First-principles data

| Compound | Space group | Case | Theory | Result |
|---|---|---|---|---|
| Al₂InIr₃ | No. 123 | Ag on the In site, substituted fraction x = 1/4 | r2SCAN | N(E) within ~0.4 eV of EF 0.256 states/eV per atom |
| Co3SiGe3 | Cm | - | r2SCAN | N(E) within ~0.4 eV of EF 0.750 states/eV per atom |
| Ir₇Fe | No. 139 | Pt on the Fe site, substituted fraction x = 1/4 | rMS-RPBEl | N(E) within ~0.4 eV of EF 0.912 states/eV per atom; spin polarization around the Fermi energy 3.44 %; maximum atom-resolved spin moment 3.135 Bohr magnetons |
| B11 AuTi | - | Ag on the Au site, dopant: Ag, 25% | mBEEF | N(E) within ~0.4 eV of EF 0.550 states/eV per atom |
| Ga₅PdSc₃ | No. 157 | - | r2SCAN | N(E) within ~0.4 eV of EF 0.264 states/eV per atom |
| In6N2P3Sb | Pm | Te substituting for P (site 2 of 3), 1 in 6 | optB88-vdW | N(E) within ~0.4 eV of EF 0.162 states/eV per atom |
| BiAu₂In | No. 59 | - | PBEsol | N(E) within ~0.4 eV of EF 0.384 states/eV per atom |
| MoW₂Ta | No. 216 | neutral Ta vacancy, 32-atom supercell | r2SCAN | N(E) within ~0.4 eV of EF 0.564 states/eV per atom |